First-principles data

[DFT-PBEsol] In2GaAl2P5(010) surface (Cm), t_film = 4.0 Å: surface formation energy = 0.67 J/m²
[DFT-r2SCAN] YAl2N3 (P-3m1), (10-10) surface, 5.4 Å film (remark: doubtful: it includes the strain energy of another functional's geometry): surface formation energy = 2.85 J/m²